Calculated properties

Task: estimate the r²SCAN result for LaPd4Al6 in #187.
Answer: La 5d PDOS at E_F (states/eV/La atom) 0.75, La 4f PDOS at E_F (states/eV/La atom) 0.077, Pd 4d PDOS at E_F (states/eV/Pd atom) 0.19 and Al 3p PDOS at E_F (states/eV/Al atom) 0.31

Task: estimate the r²SCAN result for Mg16PdAl12 in #160.
Answer: Pd 4d PDOS at E_F (states/eV/Pd atom) 0.18 and Al 3p PDOS at E_F (states/eV/Al atom) 0.31

Q: What does r²SCAN give for TiFeRhPt in I-4m2?
A: The Ti 3d PDOS at E_F (states/eV/Ti atom) is 0.66, the Fe 3d PDOS at E_F (states/eV/Fe atom) is 1.06, the Rh 4d PDOS at E_F (states/eV/Rh atom) is 0.32 and the Pt 5d PDOS at E_F (states/eV/Pt atom) is 0.21.

Task: estimate the r²SCAN result for Sc4GaAsSe2 in #10.
Answer: Sc 3d PDOS at E_F (states/eV/Sc atom) 0.34, Ga 4s PDOS at E_F (states/eV/Ga atom) 0.002, Ga 4p PDOS at E_F (states/eV/Ga atom) 0.33, As 4s PDOS at E_F (states/eV/As atom) 0.001, As 4p PDOS at E_F (states/eV/As atom) 0.051 and Se 4p PDOS at E_F (states/eV/Se atom) 0.047

Q: What does r²SCAN give for Ni3Sb2 in #72?
A: The Ni 3d PDOS at E_F (states/eV/Ni atom) is 0.41, the Sb 5s PDOS at E_F (states/eV/Sb atom) is 0.055 and the Sb 5p PDOS at E_F (states/eV/Sb atom) is 0.28.

Q: What does r²SCAN give for Y6Fe2Pd in #71?
A: The Y 4d PDOS at E_F (states/eV/Y atom) is 0.81, the Fe 3d PDOS at E_F (states/eV/Fe atom) is 0.55 and the Pd 4d PDOS at E_F (states/eV/Pd atom) is 0.15.

Task: estimate the r²SCAN result for Ni8Rh in #139.
Answer: Ni 3d PDOS at E_F (states/eV/Ni atom) 0.99 and Rh 4d PDOS at E_F (states/eV/Rh atom) 0.92

Task: estimate the r²SCAN result for WNiRh2 in #139.
Answer: W 5d PDOS at E_F (states/eV/W atom) 0.50, Ni 3d PDOS at E_F (states/eV/Ni atom) 1.20 and Rh 4d PDOS at E_F (states/eV/Rh atom) 0.62

Q: What does r²SCAN give for Pa5Zr in #12?
A: The Pa 6d PDOS at E_F (states/eV/Pa atom) is 0.53, the Pa 5f PDOS at E_F (states/eV/Pa atom) is 1.28 and the Zr 4d PDOS at E_F (states/eV/Zr atom) is 0.81.

Task: estimate the r²SCAN result for Ni2Zn in #12.
Answer: Ni 3d PDOS at E_F (states/eV/Ni atom) 0.72 and Zn 3d PDOS at E_F (states/eV/Zn atom) 0.014

Task: estimate the r²SCAN result for Li2CeSnS4 in #10.
Answer: Ce 5d PDOS at E_F (states/eV/Ce atom) 0.19, Ce 4f PDOS at E_F (states/eV/Ce atom) 4.06, Sn 5s PDOS at E_F (states/eV/Sn atom) 0.66, Sn 5p PDOS at E_F (states/eV/Sn atom) 0.023 and S 3p PDOS at E_F (states/eV/S atom) 0.25

Task: estimate the r²SCAN result for Zr3Cu3Al2 in P63/mcm.
Answer: Zr 4d PDOS at E_F (states/eV/Zr atom) 1.25, Cu 3d PDOS at E_F (states/eV/Cu atom) 0.19 and Al 3p PDOS at E_F (states/eV/Al atom) 0.38

Task: estimate the r²SCAN result for SrAg3Au2 in #191.
Answer: Sr 4d PDOS at E_F (states/eV/Sr atom) 0.43, Ag 4d PDOS at E_F (states/eV/Ag atom) 0.059 and Au 5d PDOS at E_F (states/eV/Au atom) 0.052

Q: What does r²SCAN give for CsLiAmO3 in #63?
A: The Am 6d PDOS at E_F (states/eV/Am atom) is 0.050, the Am 5f PDOS at E_F (states/eV/Am atom) is 1.30 and the O 2p PDOS at E_F (states/eV/O atom) is 0.13.

Q: What does r²SCAN give for Mg2In6Sn in #2?
A: The In 5s PDOS at E_F (states/eV/In atom) is 0.11, the In 5p PDOS at E_F (states/eV/In atom) is 0.35, the Sn 5s PDOS at E_F (states/eV/Sn atom) is 0.10 and the Sn 5p PDOS at E_F (states/eV/Sn atom) is 0.38.

Q: What does r²SCAN give for Zr3Pd2CuZn3 in P-62m?
A: The Zr 4d PDOS at E_F (states/eV/Zr atom) is 1.13, the Pd 4d PDOS at E_F (states/eV/Pd atom) is 0.16, the Cu 3d PDOS at E_F (states/eV/Cu atom) is 0.11 and the Zn 3d PDOS at E_F (states/eV/Zn atom) is 0.011.